MS2 gives cubic Hf4Si3Ge in No. 221 (remark: doubtful: it includes the strain energy of another functional's geometry) an energy of mixing from HfSi and HfGe in the Fm-3m structure of 0.093 meV/atom.